Computed values

Al$_{3}$Pd$_{2}$FeTi$_{3}$ in P$\bar{6}$2m, No. 189 / r2SCAN meta-GGA / mean spins by Hirshfeld partitioning (Fe): 0.95 μB
VMoCoPt in Pmmm / r2SCAN meta-GGA / mean spins by Hirshfeld partitioning (Co): 1.24 μB
Au$_{3}$Co$_{2}$Zr$_{3}$ in P$\bar{6}$2m, No. 189 / r2SCAN meta-GGA / mean spins by Hirshfeld partitioning (Co): 0.84 μB
GaCo$_{6}$Y$_{12}$ in Im$\bar{3}$, No. 204 / r2SCAN meta-GGA / mean spins by Hirshfeld partitioning (Co): 0.88 μB
Ga$_{3}$RhCo$_{2}$Zr$_{3}$ in P$\bar{6}$2m, No. 189 / r2SCAN meta-GGA / mean spins by Hirshfeld partitioning (Co): 0.97 μB
RuFeTaSc in P4mm, No. 99 / r2SCAN meta-GGA / mean spins by Hirshfeld partitioning (Fe): 1.01 μB
Al$_{2}$MnTi$_{3}$ in Cmmm, No. 65 / r2SCAN meta-GGA / mean spins by Hirshfeld partitioning (Mn): 0.63 μB
AgCrOF4 in P-1 / r2SCAN meta-GGA / mean spins by Hirshfeld partitioning (Cr): 1.87 μB
CoMoTaTi in F$\bar{4}$3m, No. 216 / r2SCAN meta-GGA / mean spins by Hirshfeld partitioning (Co): 1.11 μB
Sc12Co6Te in Im-3 / r2SCAN meta-GGA / mean spins by Hirshfeld partitioning (Co): 0.53 μB
In$_{5}$Co$_{2}$La$_{4}$ in P2/m, No. 10 / r2SCAN meta-GGA / mean spins by Hirshfeld partitioning (Co): 1.33 μB
Sc2ZrCo2 in P4/mbm / r2SCAN meta-GGA / mean spins by Hirshfeld partitioning (Co): 0.89 μB